| compound | space group | system | theory | remark | magnetic moment per atom [μ_B/atom] |
|---|---|---|---|---|---|
| RuIr3Co | C2/m | (001) surface, 10.1 Å film | PBEsol | - | 0.3 |
| Pd10CdNi | C2/m | - | r2SCAN | - | 0.3 |
| Ti3Pd2PtIn3 | P-62m | - | AM05 | - | 0.1 |
| MnCu2Zn6 | C2/m | (010) surface, 5.7 Å film | vdW-DF-cx | not the ground state | 0.4 |
| Ag2CrGaF8 | Cmmm | - | r²SCAN+rVV10 | - | 0.2 |
| U2N2Te | I4/mmm | - | PBEsol | - | 0.8 |
| (11-20) ZnReF6 surface | R-3 | 12.9 Å film | HISS | - | 0.4 |
| Fe3CoPdNi | Pm | - | PBEsol | - | 1.7 |
| La2NiTiO6 | R-3 | - | HISS | not the ground state | 0.2 |
| V2MnSi6 | C222 | - | r2SCAN | - | 0.1 |
| RuI3 (ruthenium triiodide) | P-31m | - | rVV10 | - | 0.2 |
| FeB4 (iron tetraboride) | Pnnm | (010) facet, 5.3 Å film | PBEsol | - | 0.1 |
| beta-copper(II) pyrovanadate | C2/c | - | HSE06 | not the ground state | 0.2 |
| In2CrTeO8 | Cmmm | - | MS0 | - | 0.2 |
| (100) NiNbGe2 surface | P4/nmm | 11.0 Å film | HSE06 | - | 0.2 |
| (10-10) FeCo4Pt surface | P6/mmm | 10.4 Å film | r2SCAN | - | 1.8 |
| (100) CoPt2 surface | I4/mmm | 6.7 Å film | r²SCAN+rVV10 | - | 1.0 |
| (001) Mo2VO6 surface | P42/mnm | 12.5 Å film | PBEsol | - | 0.1 |
| (110) ZrRuFeSn surface | F-43m | 4.4 Å film | HSE06 | - | 0.5 |
| Y2CoZn | P4/mmm | - | LDA | - | 0.0 |
| Ba2CaFeSe6 | C2/m | - | r2SCAN | - | 0.4 |
| (10-11) Pd2Ni3 surface | R-3m | 9.0 Å film | r²SCAN+rVV10 | - | 0.6 |
| Co2Pt | I4/mmm | (110) surface, 7.4 Å film | PBEsol | - | 1.3 |
| ScZrZn3 | - | (010) film, about 13 Å thick (on the ordered crystal's own axes), with Er for the outermost Sc | WC | - | 0.5 |
| AgNiO2 (silver nickel oxide) | C2/c | (001) facet, 7.4 Å film | HSE06 | - | 0.2 |
| MnRh2Al3 | P4/mmm | - | HSE06 | - | 0.5 |
| FeRh2Ge | - | slab cut parallel to the (100) plane, about 8 Å thick (on the ordered crystal's own axes) | r2SCAN | - | 1.1 |
| Ti4Mn4VFe3Al4 | P-43m | - | PBEsol | doubtful | 0.3 |
| Li2PbMnCl6 | R-3 | - | PBEsol | - | 0.5 |
| (11-20) La2CoCuO6 surface | R-3 | 8.2 Å film | PBEsol | - | 0.2 |
| Fe2PtPdNi2 | P4/mmm | (101) surface, 10.2 Å film | HSE12s | doubtful: the run may have ended in a false, metastable or unconverged electronic or spin state | 1.5 |
| (101) ordered CoGa0.2Al0.8 surface | P4/mmm | 11.1 Å film | PBEsol | - | 0.2 |